Simulation summary

Within r2SCAN, BaHfRuO6 in P312 is found to have a minimum ruthenium–oxygen bond distance d_min of 1.92 Å, a minimum hafnium–oxygen bond distance d_min of 2.07 Å and a minimum barium–oxygen bond distance d_min of 2.71 Å.
Experimentally, Al2O3 (phase not stated) has a cohesive energy of 6.428 eV per atom and a density of 4 g/cm³ (fibre). aluminum oxide in R-3 was studied in r2SCAN, where its energy above the convex hull equals 79 meV/atom, its crystal binding energy relative to isolated atoms equals 6.37 eV atom⁻¹ and its calculated density equals 3.79 g/cm^3.